First-principles data

A neutral indium antisite on the scandium site (In_Sc) in monoclinic Sc₂In₃GaN₆ (C2/m) (36-site supercell) was studied in r²SCAN, where its mean outward NN displacement Δr around the defect equals 0.035 Å. Within GGA-PBEsol, a neutral vacant hafnium site (Va_Hf) (next to 4 Hf and 12 Mn) in trigonal Hf₃Mn₈Al (P3m1) (36-site supercell) is found to have a mean outward NN displacement Δr around the defect of -0.018 Å and a largest host-atom relaxation distance of 0.256 Å. Within r²SCAN, a neutral vacant tin site (Va_Sn) (site 2 of 3) in monoclinic ordered Sn₀.₇₅Ge₀.₂₅O₂ (Cm) (36-site supercell) is found to have a mean outward NN displacement Δr around the defect of 0.072 Å and a largest host-atom relaxation distance of 0.229 Å. Within r²SCAN, a neutral N-on-C antisite in Al4CN2O (I-42m) (40-atom cell) is found to have a mean outward NN displacement Δr around the defect of 0.002 Å and a largest host-atom relaxation distance of 0.045 Å. A neutral Rh vacancy in Zr3Fe2Rh (P4/mmm) (24-atom cell) was studied in r²SCAN, where its mean outward NN displacement Δr around the defect equals -0.030 Å and its largest host-atom relaxation distance equals 0.041 Å. Within r²SCAN, a neutral Hf-on-Y antisite in Y2HfIr3 (P4/mmm) (24-atom cell) is found to have a mean outward NN displacement Δr around the defect of -0.058 Å and a largest host-atom relaxation distance of 0.120 Å. A neutral vacant aluminum site (Va_Al) in tetragonal BaZnAlSi₂ (I-4m2) (25-site supercell) was studied in r²SCAN, where its mean outward NN displacement Δr around the defect equals 0.133 Å and its largest host-atom relaxation distance equals 0.213 Å. Within r²SCAN, a neutral vacant platinum site (Va_Pt) (site 1 of 3) in tetragonal Sr₂Pt₄AlGe₃ (P-4m2) (30-site supercell) is found to have a mean outward NN displacement Δr around the defect of -0.032 Å and a largest host-atom relaxation distance of 0.136 Å.